| Formula | Symmetry | System | Theory | Remark | Formation energy E$_{f}$ [eV] |
|---|---|---|---|---|---|
| ordered InSe$_{0.75}$S$_{0.25}$ | - | neutral indium vacancy (V$_\text{In}$) (site 8 of 8) in a sheet, 32-atom host supercell, chemical potentials taken from the elemental phases | r²SCAN | doubtful: the cells may differ in a second way, such as a distortion that only some of them made, so their differences needn't come from the stated change | 2.8 |
| monoclinic Ga$_{2}$AlAs$_{2}$Sb | Pm | neutral gallium vacancy (V$_\text{Ga}$) (site 4 of 4), 24-atom host supercell, chemical potentials taken from the elemental phases | PET-OMat-S (machine-learned potential) | - | 2.3 |
| cubic FrSrF$_{3}$ | Pm-3m | neutral krypton at an interstitial site (Kr$_\text{i}$), 35-atom host supercell, chemical potentials taken from the elemental phases | r²SCAN+rVV10 | - | 1.9 |
| trigonal Ta$_{2}$Nb$_{3}$VC$_{3}$ | P3m1 | neutral niobium-on-tantalum antisite (Nb$_\text{Ta}$) (site 2 of 2), 36-atom host supercell, chemical potentials taken from the elemental phases | PBEsol | - | 0.2 |